An O atom (bonded to 2 In, 1 Ga and 1 Zn; 3.85 Å from the defect) at an O vacancy (charge +2; the missing O was bonded to 1 In, 1 Ga and 1 Zn; nearest metals In at 2.5 Å, Zn at 2.7 Å, Ga at 2.8 Å, Zn at 3.0 Å and In at 3.1 Å) in InGaZnO4 (amorphous, low density, 5.24 g/cm³) was studied in LAK on r2SCAN geometries (remark: such values missed their lab check; a learned potential made the glass; the sign means little, as η is near 1), where its ¹⁷O C_Q equals 2.43 MHz. Within rev-vdW-DF2, Cu_6/GaAs(110) (clean surface) (lowest total energy among the structures sampled, no cluster-surface reaction) (remark: the same calculation in r2SCAN+rVV10 missed its lab check; may include a change of the surface itself; an atom lies within the surface; a larger cell may hold a lower, longer shape; rests on an intact structure that is metastable against reacting with the surface) is found to have an energy cost of splitting off one atom as an isolated adatom of 0.71 eV.